* tetragonal perovskite PTO, uniaxially strained by +0.75% along [110]: PBEsol0 theoretical electronic band gap 3.89 eV
* GeSi3 [P-6m2, hexagonal]: GW (G0W0 from PBE) theoretical electronic band gap 0.81 eV